Calculated properties

ωB97M-V/SMD//B3LYP-D4 predicts that the aqueous cleavage of the Si-Ge bond of SiH(OH)2-GeH3 (a cluster model of SiGe) by water (helped by H3PO4) (3 further explicit waters, etchant at 1 mol/L, an alternative to the lowest path found, associative path) (remark: this method missed its lab check; ωB97M-V's barriers for Ge and SiGe are far above those from measured etch rates) has a Gibbs free energy barrier at 25 °C (largest rise from the reactants or any preceding minimum) of 88.5 kJ mol⁻¹.
r²SCAN gives layered hexagonal (held flat) Zn0.67Mg0.33O with Al on 4.17% of the cation sites and compensating vacancies on 2.08% of the cation sites (stress-free, one quasi-random Zn29Mg16Al2O48 cell) (remark: not checked against measurements) an a-axis lattice parameter of 3.438 Å and a c of 4.326 Å.
r²SCAN+rVV10 gives the etch step (*O)2SiF2 + CF3(g) → (*O)SiF2• + *OCF3 (CF3• breaking the Si-O back bond, from the O side; once the site has reacted with 1 HF) on α-cristobalite SiO2(101) with 4.9 F per nm² (1.63 nm² cell) (remark: not checked against measurements; other bonds change too) a reaction energy ΔEr (product relative to isolated reactants) of -0.16 eV.
RPBE ΔSCF on r²SCAN+rVV10 geometries predicts that an O atom (bonded to 3 Ta of the surface; one of 2 alike) of reacted O2 (split into 2 × O (on Ta)) on clean Ta(110) (at a coverage of 0.81/nm²) (remark: other products may be lower) has a BE(O 1s) relative to the Fermi edge with single-line experimental calibration of 530.62 eV.
G0W0 from r²SCAN + r²SCAN relaxation energies predicts that Cu_i in silicon carbodiimide nitride in Aea2 (remark: a lower state may be missing; less sure for a partly filled d or f shell; the host's gap may be too narrow; not converged with the cell's size; not checked against measurements) has a trap level Et − Ev (+/2+) of 1.09 eV and a trap level Et − Ev (−/+) of 4.42 eV.
PBEsol ΔSCF on r²SCAN+rVV10 geometries gives a C atom (in C16H41HfN4; bonded to 2 H, N and C; C-N 1.47 Å, C-C 1.53 Å) of reacted Hf(NEt2)4 (turned into C16H41HfN4 (with H from the slab, on O)) on a-Al2O3 functionalized with OH at 7.2 groups/nm² (at a coverage of 0.45/nm²) (remark: not checked against measurements; one small patch, and a learned potential made the glass; the surface is metastable, as it has a lower form; other products may be lower) a core-level C 1s binding-energy shift (relative to C bonded to 2 H, N and C in gaseous Hf(NEt2)4, a mean over 8 such atoms) of -0.61 eV.
r²SCAN predicts that Co interstitial in a-TiSi2O6 (for q = 0, averaged over cells with only the lowest-energy site of each counted) (remark: not checked against measurements; a learned potential made the glass; charge or spin leaves the guest in some cells) has a dissolution energy relative to bulk Co of 1.85 eV and a solution energy relative to a free Co atom of -2.77 eV.
RPBE//rev-vdW-DF2 predicts that H2 adsorbed on Rh(111) precovered with 2.5 (MeCp) per nm² (1.57 nm² cell) (remark: the same calculation in rev-vdW-DF2 missed its lab check on clean surfaces; an adsorbed state may be short-lived; only a state on top of the layer, and a chemisorbed one may have been missed; it may split as it lands) has an adsorbate binding energy (negative = attractive) of 0.01 eV.
rev-vdW-DF2 gives the Ir(111) surface step H2O(a) → OH(a) + H(a) (1.9 MeCp/nm² preadsorbed) (surface cell area 1.61 nm²) (remark: this method missed its lab check on clean surfaces' barriers) a forward activation barrier from the adsorbed reactant of 0.70 eV and a reverse barrier referenced to the products adsorbed separately of 0.59 eV.
transition-state theory on HSE06-D3(BJ)//r²SCAN+rVV10 predicts that the ligand transfer F* + SnCl4 → Cl* + SnFCl3, which hands Cl to a top In atom (originally bonded to 3 O and 3 F) on fluorinated (111) surface of cubic bixbyite In2O3, 3.4 F atoms/nm² (1.78 nm² surface cell) (remark: r2SCAN+rVV10 missed its lab check on barriers; a higher saddle may lie on the way; the barrier may be largely the molecule's release from another site; the products lie above the transition state; the reagent may bind far more strongly at the surface's O) has a base-10 logarithm of the forward rate constant in s⁻¹ at 150 °C, with the adsorbed state as the initial state of -2.1, a base-10 logarithm of the forward rate constant in s⁻¹ at 250 °C, with the adsorbed state as the initial state of 0.9 and a base-10 logarithm of the forward rate constant in s⁻¹ at 350 °C, with the adsorbed state as the initial state of 2.9.
ωB97X-D3(BJ) predicts that gaseous MnCp(C2Me2)(CO)⁻ (quartet, anion of: (2-butyne)(carbonyl)(cyclopentadienyl)manganese) (remark: a ground state's spin is unsure) has a shortest center-to-ligand Mn-C distance of 1.877 Å, a center-to-ligand d_max(Mn–C) of 2.948 Å, a C-Mn-C2Me2 angle of 106 degrees, a C–Mn–Cp(centroid) angle of 106 degrees and a C2Me2-Mn-Cp angle of 148 degrees.
r²SCAN predicts that the (C_As + Ga_As) complex in ZB gallium arsenide (charge -1, atom: C with 4 Ga at 2.00 to 2.07 Å, part of the defect) has a ground-state Bader charge of C of -1.24 e.
r²SCAN+rVV10 predicts that the etch step (*Ge)2(*GeH)Ge(OH) + HF(g) + H2O(g) → (*Ge)2GeF(OH) + *GeH2 + H2O(g) (HF breaking the Ge-Ge dimer bond, with H2O as the proton's relay) on germanium (100)-(2×1) surface whose dimers each carry one OH and one H, with OH always on the same side of the row (at the Ge coordinated before reaction to one O (1.80 Å) and three Ge (2.44, 2.45, 2.51 Å), the 2.51 Å bond breaking, 1.28 nm² cell) (remark: its k-points omit Γ, so the gap may be too wide) has an E_HOMO (slab, before reaction, vs. vacuum) of -5.08 eV, a pre-reaction lowest unoccupied energy level of the slab with respect to vacuum of -3.68 eV and a vacuum-aligned highest occupied level of the product slab, free of gaseous products of -5.13 eV.
vdW-DF2 predicts that (benzene)(1,3-cyclohexadiene)ruthenium adsorbed on bare β-Mo2N(001) (coverage 0.69 × 10¹⁴ cm⁻², molecular state) (remark: the same calculation in r2SCAN+rVV10 missed its lab check; partly dissociated, with a bond stretched by over 18%; the surface is metastable, as it has a lower form) has an electronic adsorption energy ΔE_ads, exothermic negative of -2.05 eV.
GGA-PBEsol gives a single Mo adatom on Cu(111) with Mo in a quarter of its top layer (remark: not checked against measurements; functionals disagree on its spin; the added element's arrangement is assumed) an exchange diffusion barrier with a surface atom of 0.739 eV.
r²SCAN on HSE06 geometries predicts that the (Sb_Sn + Zn_Sn) complex in tetragonal rutile tin dioxide (charge +1, spin 1, about C1 symmetry, nucleus: Zn with 5 O at 1.95 to 2.22 Å, part of the defect, 2.29 Å from the atom with the most spin) (remark: the isotropic part lacks core polarization) has a ⁶⁷Zn isotropic hyperfine interaction A_iso of -8.46 MHz and a ⁶⁷Zn anisotropic hyperfine constant b (A∥ = a + 2b) of 0.98 MHz.